Computed values

When tetragonal Na₂InGaSe₄ (I4̄) is calculated with WC, the formation energy is -0.8 eV per atom.
When tetragonal Mg₅ZnO₆ (P4/mmm) is calculated with hybrid DFT (HSE06) (remark: doubtful: it includes the strain energy of another functional's geometry), the formation energy is -2.6 eV per atom.
When tetragonal zinc selenide (ZnSe) (P4₂/mnm) is calculated with r²SCAN+D3(BJ) (remark: doubtful: it includes the strain energy of another functional's geometry), the formation energy is -0.8 eV per atom. As measured, ZnSe (F-43m) has a formation enthalpy of -163 kJ/mol, or -0.8447 eV/atom (298 K).
When trigonal Pt₃Pd₂Cu (P3̄m1) is calculated with PET-OMAD-S (machine-learned potential), the formation energy is -0.1 eV per atom.
When tetragonal Pb₄ZnS₃Se₂ (I4mm) is calculated with hybrid DFT (HSE06), the formation energy is -0.5 eV per atom.
We ran hybrid DFT (HSE06) on monoclinic Sn₂HfF₈ (C2/m) (remark: doubtful: it includes the strain energy of another functional's geometry) and found that its formation energy is -3.0 eV per atom.
We ran DFT (r2SCAN) on tetragonal CaAu₂InS₄ (I4̄2m) and found that its formation energy is -0.8 eV per atom.
We ran LAK on AuAg3 (P63/mmc) (remark: doubtful: it includes the strain energy of another functional's geometry) and found that its formation energy is 0.0 eV per atom.
When tetragonal Zr₂MoPd (P4/mmm) is calculated with DFT (r2SCAN), the formation energy is -0.4 eV per atom.
When MgSc2Ni (P4/mmm) is calculated with DFT (r2SCAN), the formation energy is -0.3 eV per atom.
When tetragonal Na₄Be₄As₃P (I4mm) is calculated with AM05 (remark: doubtful: it includes the strain energy of another functional's geometry), the formation energy is -0.4 eV per atom.
We ran DFT (r2SCAN) on orthorhombic TiHfCN (Pmm2) and found that its formation energy is -0.9 eV per atom.